DFT results

TaAuZn2 in P4/mmm was studied in r2SCAN, where its ρλ product along the least favorable axis equals 21.2 ×10⁻¹⁶ Ω m².

CrIr5P in P4/mmm, tetragonal was studied in r2SCAN, where its ρλ product along the least favorable axis equals 13.0 ×10⁻¹⁶ Ω m² and its charge-current spin polarization Pj equals 0.0 %.

Sr2MgAg3Ga4 in P-4m2, tetragonal was studied in r2SCAN, where its ρλ product along the least favorable axis equals 21.2 ×10⁻¹⁶ Ω m².

Pd2PtCu in Cmcm, orthorhombic was studied in r2SCAN, where its ρλ product along the least favorable axis equals 10.3 ×10⁻¹⁶ Ω m² and its charge-current spin polarization Pj equals 10 %.

Fe2Pd6Ag in C2/m, monoclinic was studied in r2SCAN, where its ρλ product along the least favorable axis equals 13.4 ×10⁻¹⁶ Ω m² and its charge-current spin polarization Pj equals 55 %.

Within r2SCAN, Ba2Zn4InGa3 in P-4m2, tetragonal is found to have a ρλ product along the least favorable axis of 20.0 ×10⁻¹⁶ Ω m².

ZrVSn in I4/mmm, tetragonal was studied in r2SCAN, where its ρλ product along the least favorable axis equals 92.9 ×10⁻¹⁶ Ω m².

Within r2SCAN, Sr3IrGe3 in Cmcm, orthorhombic is found to have a ρλ product along the least favorable axis of 132 ×10⁻¹⁶ Ω m².

Ti2FePdCu2Al2 in P-4m2, tetragonal was studied in r2SCAN, where its ρλ product along the least favorable axis equals 14.2 ×10⁻¹⁶ Ω m².

Within r2SCAN, Y2MgAl2 in P4/mbm is found to have a ρλ product along the least favorable axis of 18.7 ×10⁻¹⁶ Ω m².

Within r2SCAN, Ru2MnAl in P4/mmm, tetragonal is found to have a ρλ product along the least favorable axis of 30.8 ×10⁻¹⁶ Ω m².

BaSr2Ca in Pmmm was studied in r2SCAN, where its ρλ product along the least favorable axis equals 61.2 ×10⁻¹⁶ Ω m².

Within r2SCAN, Nb6RuZn in I4/mmm, tetragonal is found to have a ρλ product along the least favorable axis of 26.3 ×10⁻¹⁶ Ω m².

Sc3Zn2Al2 in C2/m, monoclinic was studied in r2SCAN, where its ρλ product along the least favorable axis equals 31.1 ×10⁻¹⁶ Ω m².

Within r2SCAN, Ba4PdIn in P21/m, monoclinic is found to have a ρλ product along the least favorable axis of 47.0 ×10⁻¹⁶ Ω m².

Within r2SCAN, Mg6PdGa2 in P-62m is found to have a ρλ product along the least favorable axis of 14.9 ×10⁻¹⁶ Ω m².